low-density a-InGaZnO<sub>4</sub> model with ρ = 4.75 g·cm⁻³, H atom (neighbours Zn at 1.71 Å (which has 3 O), Zn at 1.86 Å (3 O); nearest O at 2.61 and 2.64 Å) at an O vacancy holding two H (charge 0; as two H on metals; the missing O was bonded to 1 In and 3 Zn; nearest metals Zn at 1.9 Å, In at 2.0 Å, Zn at 2.1 Å, Zn at 2.9 Å and Zn at 3.1 Å) | r2SCAN meta-GGA (remark: such values missed their lab check, which had only other elements; a learned potential made the glass) | ²H quadrupole coupling constant C_Q: 0.030 MHz | EFG asymmetry parameter η: 0.85
amorphous In-Ga-Zn oxide (In:Ga:Zn = 4:2:3), H atom (neighbours Zn at 1.61 Å (which has 3 O), Zn at 2.01 Å (4 O); nearest O at 2.33 and 2.59 Å) at interstitial H (charge -1; as H on metal; nearest metals Zn at 1.6 Å, Zn at 2.0 Å, Ga at 2.5 Å, In at 3.2 Å and In at 3.2 Å) | LAK on r2SCAN geometries (remark: such values missed their lab check, which had only other elements; a learned potential made the glass; usually not the lowest form at this charge) | ²H quadrupole coupling constant C_Q: 0.051 MHz | EFG asymmetry parameter η: 0.25